rhombohedral scandium fluoride [R-3c, no. 167] (with the lattice vectors of InF3) was studied in DFT-HSE06, where its calculated energy gap equals 8.74 eV.
BaMg2Pb2 [P4/nmm, no. 129] (under biaxial strain of +1.5% in the (001) plane) was studied in TPSS, where its calculated energy gap equals 0.00 eV.
AgLiTaNbO6 [R3, no. 146] was studied in HSE06@PBE, where its calculated energy gap equals 4.52 eV.
Within DFT-PBE, HfTi3O8 [Cmmm, no. 65] (under biaxial strain of +4.5% in the (010) plane) is found to have a calculated energy gap of 1.68 eV.
Within PW91, PZT 50/50 [I4mm, no. 107] is found to have a calculated energy gap of 2.28 eV.
Within GW (G0W0@LDA), HfSnO4 [Cmmm, no. 65] (under +4.5% shear between [010] and [001]) is found to have a calculated energy gap of 4.23 eV.
YSeH [P-6m2, no. 187] (ε_[11-20] = +2.4%, uniaxial) was studied in GW (G0W0@PBE), where its calculated energy gap equals 2.26 eV.
Within DFT-HSE06, OsGe [P213] (on the lattice of OsSi) is found to have a calculated energy gap of 0.85 eV.